Calculated properties

formula	space group	case	method	remark	result
Pt2CuAg5	I4/mmm	-	DFT (LDA)	-	DOS near EF (about ±0.4 eV) 0.360 states/eV per atom
Nb6C2ON3	Cm	+1.2% biaxial strain in the (001) plane	DFT (r2SCAN)	-	DOS near EF (about ±0.4 eV) 0.149 states/eV per atom; elastic strain energy 5.661 meV/atom; mean in-plane stress (negative in compression) 6.381 GPa
tetragonal Cs2RuBr2Cl4	I4/mmm	-	DFT (r2SCAN)	doubtful: the run may have ended in a false, metastable or unconverged electronic or spin state	DOS near EF (about ±0.4 eV) 0.354 states/eV per atom; spin polarization near the Fermi level -99.56 %; highest zone-center phonon frequency of the computed cell 309.9 1/cm
tetragonal Cu2NiCo	P4/mmm	-	hybrid DFT (HSE06)	-	DOS near EF (about ±0.4 eV) 0.250 states/eV per atom; spin polarization near the Fermi level -8.19 %; highest spin magnetic moment among all atomic sites 2.433 μB
tetragonal LaLuScCd3	I4/mmm	fixed LaLuScAg3 cell	hybrid DFT (HSE06)	-	DOS near EF (about ±0.4 eV) 0.693 states/eV per atom
tetragonal TaVCu6Zn4	I4/mmm	shear strain of +3.6% between the [110] and [001] directions	DFT-PBEsol	-	DOS near EF (about ±0.4 eV) 0.488 states/eV per atom; elastic strain energy 5.114 meV/atom; τ 3.600 GPa
cubic CdPb3S4	Pm-3m	-	DFT (LDA)	-	DOS near EF (about ±0.4 eV) 0.136 states/eV per atom; shear modulus (VRH average) 35.50 GPa; VRH Young's modulus 90.82 GPa; highest zone-center phonon frequency of the computed cell 157.7 1/cm; VRH Poisson's ratio 0.279; speed of sound (longitudinal, polycrystalline) 3.882 km s⁻¹
tetragonal CuAuSn	P42/mmc	-	DFT-PBEsol	-	DOS near EF (about ±0.4 eV) 0.382 states/eV per atom; highest zone-center phonon frequency of the computed cell 208.2 1/cm